crystal, space group, system, theory, remark, result
β-silicon nitride, -, "phosphorus-vacancy pair (P_Si–V_N), charge +2, on the N site with 3 Si at 1.73 to 1.74 Å", DFT (r2SCAN), the vacancy's electrons may be shared out unevenly, Bader charge on a single N atom at 2.1 Å from the defect centre -2.22 e; average net Bader charge of 2 nitrogen atoms at a distance of 2.2 Å from the defect centre -2.20 e; Bader charge on a single Si atom at 2.2 Å from the defect centre 2.69 e; average net Bader charge of 2 nitrogen atoms at a distance of 2.9 Å from the defect centre -2.29 e; Bader charge on a single N atom at 3.0 Å from the defect centre -2.31 e; Bader charge on a single Si atom at 3.1 Å from the defect centre 3.09 e
"silanol-terminated SiO₂ (α-cristobalite, (101) face) with 4.9 single ≡Si–OH sites per nm²", -, "N atom (in C7H13N2Zr; bonded to 2 H and Zr; accepting an H bond from O) of the adsorbed product of the step O-Zr(C5H5)(NMe2)2* + NH3 → O-Zr(C5H5)(NH2)(NMe2)* + HNMe2 (earlier: ZrCp(NMe2)3 binds at O-H and loses NMe2 as HNMe2), coverage 0.61 per nm²", r2SCAN on r2SCAN+rVV10 geometries, the product may have lower forms, "ground-state Bader charge of N -1.42 e; net Bader charge of the core-ionized nitrogen atom, core-hole charge included -1.30 e; Bader electrons gained by the adsorbate upon core-hole creation (overestimates the charge transfer) 0.15"
wurtzite gallium nitride, P6₃mc, "boron-vacancy pair (B_Ga–V_Ga), charge -3", DFT (r2SCAN), -, Bader charge on a single N atom at 3.5 Å from the defect centre -1.59 e; average net Bader charge of 3 gallium atoms at a distance of 4.1 Å from the defect centre 1.59 e; average net Bader charge of 2 gallium atoms at a distance of 4.2 Å from the defect centre 1.60 e
"AlN(101̄0) with coadsorbed NH₂ and H, one on each first-layer Al and N atom, respectively", -, "surface N atom (bonded to 3 Al, and to Hf of the adsorbate; 1.8 Å below the adsorbate-free surface's top heavy atom) beside the adsorbed product of the step N-H* + N-Hf(NH2)3* → (N)2Hf(NH2)2* + NH3 (earlier: HfCl4 binds at N-H and loses Cl as HCl, then NH3 replaces the grafted group's Cl with NH2, releasing HCl (three times)), coverage 1.08 per nm²", r2SCAN on r2SCAN+rVV10 geometries, the product may have lower forms, "ground-state Bader charge of N -2.26 e; net Bader charge of the core-ionized nitrogen atom, core-hole charge included -1.70 e"